crystal  symmetry  case  experiment  method  remark  result
hexagonal Au2Sn3  P63/mmc  -  -  rev-vdW-DF2  doubtful: it includes the strain energy of another functional's geometry  formation energy -0.17 eV atom⁻¹
ScHfTe4  P2/m  sheet, 1 layer  -  rMS-RPBEl  -  computed E_gap 0.00 eV
Pd5AuAs  P4/mmm  neutral Au vacancy, 28-atom cell  -  r2SCAN  -  electronic DOS in a window of about ±0.4 eV centered on the Fermi energy 0.566 states/eV per atom
monoclinic K3NaCu4S4  C2/m  -  -  HSE06  -  formation energy -0.81 eV atom⁻¹
A15 V3Pd  -  -  -  SevenNet-0 (machine-learned potential)  -  formation energy -0.15 eV atom⁻¹
tetragonal Hf4CuZn  P4/mcc  (101) surface, t_film = 7.9 Å  -  BEEF-vdW  -  work function φ 3.95 eV
orthorhombic CoTeBr  Pmmn  free-standing 2D crystal, 1L  -  PBEsol+SOC  -  magnetization M 0.00 μB/atom
monoclinic Ga6PAs2Sb3  Cm  V_Ga^{×} (next to 2 As and 2 Sb), 36-site supercell, all Δμ = 0 relative to the elemental phases  -  PBEsol  doubtful  formation enthalpy 2.08 eV
YAu2Al2  I4/mmm  (100) surface, 6.1 Å film  -  PBEsol  -  γ_surf 1.48 J/m²
orthorhombic Ti3Rh2NiGaAl2  Amm2  Ni_Ti^{×} (site 2 of 2), 27-site supercell, all Δμ = 0 relative to the elemental phases  -  PET-OMat-S (machine-learned potential)  -  formation enthalpy 1.28 eV
trigonal W2Al  P-3m1  (11-20) surface, t_film = 13.3 Å  -  r2SCAN  -  mean NN distance 2.636 Å; height difference between the highest and lowest nuclei in the film 11.30 Å; minimum atomic pair distance r_min 2.562 Å
tetragonal Zr2GaSb3  P-4m2  Pb_Ga, 1/4 substitution  -  GAM  -  substitution energy E_sub 1.80 eV
γ-MnO2  C2/m  (001) surface, 19.6 Å film  MnO2 (β, P42/mnm): electron affinity = 5.29 eV (pyrolytic, n-type, high vacuum after heat treatment)  r2SCAN+rVV10  not the ground state  E_vac − E_CBM 7.04 eV
monoclinic Cd4HgO5  C2/m  (100) surface, t_film = 4.8 Å  -  PBEsol  -  ionisation energy 4.66 eV
orthorhombic lanthanum tantalate  -  Pt_Ta, 1/4 substitution  -  HSE06  -  substitution energy E_sub 10.31 eV
V3O7  Pmmn  neutral V vacancy (8-fold site), 40-atom cell  -  r2SCAN+D3(BJ)  doubtful  largest on-site spin moment 0.804 μB
tetragonal CaSc4Zn5  P4/mmm  (101) surface, t_film = 9.9 Å  -  r2SCAN  -  work function φ 3.49 eV
CuBiSF2  Cmcm  (110) surface, 3.7 Å film  -  HSE06  -  E_vac − E_CBM 2.89 eV
Hf2PtS4Se2  P3m1  -  -  r2SCAN+D3(BJ)  -  unit-cell parameter a 3.644 Å; lattice parameter c 17.34 Å
WIrCo2  -  (010)-oriented slab, film thickness ca. 9 Å, Miller–Bravais indices {10-10} in the underlying hexagonal lattice  -  HSE06  -  magnetization M 0.78 μB/atom
Ca3Lu4O9  R3  neutral Lu interstitial, 32-atom cell  -  r2SCAN  doubtful: the moment doesn't fit the electron count, so bands are partly filled on this k-mesh  M_tot per cell 2.875 μB; largest on-site spin moment 0.257 μB
orthorhombic BaMgTe2O7  Ama2  As_O (site 1 of 5), 1/28 substitution  -  r2SCAN  -  substitution energy E_sub 4.62 eV
monoclinic KTi3O6  P21/m  -  -  PBEsol  -  magnetization M 0.09 μB/atom
trigonal PdAu3In3Sn3  P3m1  Au_In^{×} (next to 4 Au, 3 In and 3 Sn), 30-site supercell, all Δμ = 0 relative to the elemental phases  -  r2SCAN  doubtful  formation enthalpy 0.34 eV